Formula & Case & Theory & Remark & E$_{vac}$(with adsorbate) − E$_{vac}$(without adsorbate) [eV] \\
\hline
pristine p(2×2)-reconstructed Ge(100) with buckled dimers & adsorbed product of the step H2O → OH* + H* (H2O dissociates at a bond to H), coverage 0.78 per nm² & r2SCAN on r2SCAN+rVV10 geometries & the product may have lower forms & -0.03 \\